compound  symmetry  system  functional  remark  calculated band gap [eV]
Sr₂IrAuIn₄ intermetallic  Amm2  -  r²SCAN  -  0.00
Tl₂HfCl₄IBr  Cm  -  vdW-DF-C09  -  2.71
Sr2In3GaS8  P222  -  HSE  -  3.52
mercury zinc telluride (Hg₂ZnTe₃)  I4̄m2  (100) facet, 6.7 Å thick film  r²SCAN+D3(BJ)  -  1.18
Ga₄BP₅  R3m  -  HSE  -  1.42
Sn₅CdTe₃Se₃  P1  -  optB88-vdW  doubtful: the cells may differ in a second way, such as a distortion that only some of them made, so their differences needn't come from the stated change  0.37
Hf2CSe  P63/mmc  (11-20) surface, 5.1 Å film  HSEsol  -  0.00
strontium calcium niobium oxide (SrCaNb₂O₆)  I4̄2m  (100) facet, 5.6 Å thick film  r²SCAN  -  0.00